The (010) surface of PdSeI2 [P-1] (12.8 Å film) was studied in HSE06 hybrid DFT, where its valence band maximum below the vacuum level equals 6.04 eV.
Ti2TaSb [P42/mmc] was studied in HSE03, where its mean density of states in a window of roughly ±0.4 eV centred on E_F equals 1.097 states/eV per atom.
orthorhombic IrNb₂PdSi₂ [Pmc2₁, No. 26] was studied in vdW-DF3-opt1 (remark: doubtful: it includes the strain energy of another functional's geometry), where its E_form equals -0.76 eV per atom.
rhombohedral Pt₃Te₂ (101̄0) [R32, No. 155] (film 7.8 angstroms in thickness) was studied in GGA-PBEsol, where its E_vac − E_F equals 4.71 eV.
cubic F₂Ra (110) [Fm3̄m, No. 225] (film 4.5 angstroms in thickness) was studied in HSE06 hybrid DFT, where its average nearest-neighbor distance equals 2.598 Å, its vertical distance between the film's topmost and bottommost nuclei equals 2.125 Å and its shortest nearest-neighbor distance equals 2.598 Å.
tetragonal AlHfNbO₆ (100) [P4₂nm, No. 102] (film 9.3 angstroms in thickness) was studied in r2SCAN+rVV10 (remark: doubtful: it includes the strain energy of another functional's geometry), where its γ_surf equals 1.56 J m⁻².
A freestanding sheet of monoclinic As₂O₃ [P2₁, No. 4] (1 monolayer) was studied in rVV10, where its cleaving energy equals 0.34 J m⁻².
Within MS0, tetragonal Bi₂HgSn₂ (100) [P4/mbm, No. 127] (film 12.9 angstroms in thickness) (remark: doubtful: it includes the strain energy of another functional's geometry) is found to have a γ_surf of 0.29 J m⁻².
Within r2SCAN meta-GGA, orthorhombic Ca₂MgO₃ (001) [Immm, No. 71] (film 19.5 angstroms in thickness) is found to have an electron affinity of 0.97 eV.
monoclinic Fe₈Hf₃In₂Zr₃ [Cm, No. 8] was studied in r2SCAN+rVV10, where its mean density of states in a window of roughly ±0.4 eV centred on E_F equals 0.902 states/eV per atom.
Within MACE-MPA-0 (machine-learned potential), monoclinic C₈CrMo₄NbW₂ [Cm, No. 8] is found to have an E_form of -0.08 eV per atom.
tetragonal INpO [P4/nmm, No. 129] was studied in rMS-RPBEl, where its max. atomic spin moment m_s equals 3.925 μ_B.
Within r2SCAN meta-GGA, orthorhombic Ta₂Ti₂Zn (010) [Fmmm, No. 69] (film 6.5 angstroms in thickness) is found to have a mean density of states in a window of roughly ±0.2 eV centred on E_F of 1.434 states/eV per atom.
Within r2SCAN+rVV10, a freestanding sheet of trigonal Mn₂NiO₈ [P3̄, No. 147] (1 monolayer) is found to have a cleaving energy of 0.31 J m⁻².
Within OFR2, tetragonal AgNTi₂Zr [P4/mmm, No. 123] is found to have a mean density of states in a window of roughly ±0.4 eV centred on E_F of 0.783 states/eV per atom.
A neutral Sn antisite on the Sr site in orthorhombic SeSnSrTe [Pmm2, No. 25] (32-atom host supercell) was studied in HISS, where its theoretical width of the largest electronic gap close to E_F equals 0.902 eV and its theoretical HOMO-LUMO energy gap ΔE_HL equals 0.902 eV.